Sn2(OH)Cl2F3 (P1) by r2SCAN+rVV10 → net moment 0.00 μB/atom
HgIn2Se2S2 (F-43m) by r2SCAN+rVV10 → net moment 0.00 μB/atom
Li3PaS4 (P2/c) by r2SCAN → net moment 0.00 μB/atom
KAc2GaSe5 (I4/mcm) by HSE06 → net moment 0.00 μB/atom
LaAl3Te6 (I422) by r2SCAN → net moment 0.00 μB/atom
ZnMoO4 (I-4) by r2SCAN+U → net moment 0.00 μB/atom
BaAl2Ge2 (Pnma) by r2SCAN+rVV10 → net moment 0.00 μB/atom
BaSrMgWO6 (F-43m) by r2SCAN → net moment 0.00 μB/atom
LiBa3TeF5 (P4/nmm) by r2SCAN → net moment 0.00 μB/atom
rock-salt BaO (Fm-3m) by PBE0 → net moment 0.00 μB/atom
Mg32Hf4BiN3 (P-3m1) by r2SCAN → net moment 0.00 μB/atom
BiCu15MgZn8Ge7S32 (P-4) by r2SCANh → net moment 0.00 μB/atom